Simulation summary

We ran r2SCAN+U and HSE06 on grattarolaite (Fe3O3(PO4)) (R3m) and found that its band center of the strongest IR absorption is 1080 cm-1, its maximum IR mode intensity is 2916 km/mol, its summed IR intensity ΣI_IR is 11220 km/mol and its highest LO frequency of the IR-active modes is 1158 cm-1. When Ba3Si2As4 (C2/c) is calculated with r2SCAN+rVV10 and r2SCAN, the band center of the strongest IR absorption is 341 cm-1, the maximum IR mode intensity is 893 km/mol, the summed IR intensity ΣI_IR is 2795 km/mol and the highest LO frequency of the IR-active modes is 447 cm-1.